Computed values

α-quartz silicon(IV) oxide [No. 154], point defect Nb_Si, charge +1 / r2SCAN (remark: such values missed their lab check; the frozen core may make Si's shifts 10 to 20% too large) / initial-state Si 2p binding-energy shift from the perfect crystal (mean over 4 atoms 3.3 Å from the defect's centre) 1.01 eV
hafnon (hafnium(IV) silicate), H_i-N_O, charge 0 / r2SCAN (remark: such values missed their lab check) / initial-state Si 2p binding-energy shift from the perfect crystal (one atom 1.9 Å from the defect's centre) -0.27 eV / initial-state O 1s binding-energy shift from the perfect crystal (one atom 2.5 Å from the defect's centre) 0.02 eV / initial-state O 1s binding-energy shift from the perfect crystal (mean over 2 atoms 2.6 Å from the defect's centre, the 3rd highest in value of 3 sorts there) -0.11 eV / initial-state O 1s binding-energy shift from the perfect crystal (mean over 2 atoms 2.6 Å from the defect's centre, the 2nd highest in value of 3 sorts there) -0.03 eV / initial-state O 1s binding-energy shift from the perfect crystal (one atom 2.6 Å from the defect's centre, the highest in value of 3 sorts there) 0.15 eV / initial-state O 1s binding-energy shift from the perfect crystal (one atom 2.7 Å from the defect's centre) -0.10 eV